compound & case & functional & lowest energy barrier for charge injection from rutile-phase TiO2 with the HSE06 hybrid functional [eV] & HSE06 valence band offset E_v(rutile TiO2) − E_v(material) [eV] & CBO with respect to rutile TiO2 (HSE06, lowest-energy surface) [eV] \\
\hline
tellurite (TeO2) & (0 0 1) surface & band alignment (HSE06, as a correction to r²SCAN+rVV10) & -1.98 & -1.98 & 1.93 \\